Computed values

compound & system & method & E$_{vac}$ − E$_F$ [eV] \\
\hline
IrSbAs & (001) film, about 9 Å thick (on the ordered crystal's own axes), with P for the outermost As & mBEEF & 4.98 \\